Q: What does SevenNet-0 (machine-learned potential) give for CsH3Zn2S2O10 (C2/m)?
A: The modulus of rigidity (Hill average) is 15.13 GPa, the VRH-averaged elastic modulus E is 37.89 GPa, the ν_VRH is 0.252, the aggregate compressional wave velocity V_P is 3.708 km/s, the transverse elastic wave velocity in the polycrystal is 2.134 km/s and the elastic Debye temperature θ_D is 295.4 K.

Q: What does r2SCAN meta-GGA give for In6N3PAs2 (P3m1)?
A: The calculated E_g is 0.00 eV.

Task: estimate the HSE06+D3(BJ) result for ZrTi2S3Se3 (Cm).
Answer: calculated minimum direct band gap 0.715 eV

Task: estimate the DFT-LDA result for Pb3Sn2CdS6 (C2/m) (remark: doubtful: the gap is so narrow that the bands may be crossed or inverted).
Answer: calculated minimum direct band gap 0.033 eV